Simulation summary

baddeleyite (zirconium oxide), Ta(Zr)-Mg(Zr), charge 0, spin 1/2, about C1 symmetry, nucleus: Zr with 7 O at 2.06 to 2.26 Å, 2.26 Å from the atom with the most spin / HSE06 (remark: this charge is never the stable one; the isotropic part lacks core polarization) / ⁹¹Zr dipolar hyperfine term T (A∥ = a_iso + 2T) 0.45 MHz
ordered Hf0.5Zr0.5O2 (Pc), La(Zr)-F(O), polar orthorhombic phase, Hf and Zr in alternate (001) planes, charge -1, spin 1/2, on the O site with 1 Hf and 2 Zr at a mean 2.11 Å, about C1 symmetry, nucleus: Zr with 7 O at 2.07 to 2.22 Å, 3.3 Å from the atom with the most spin / DD-PBE0 on HSE06 geometries (remark: hardly checked against measurements for such a metal; this charge is never the stable one; the orbital term is left out, and may be large; the isotropic part lacks core polarization) / ⁹¹Zr dipolar hyperfine term T (A∥ = a_iso + 2T) -3.39 MHz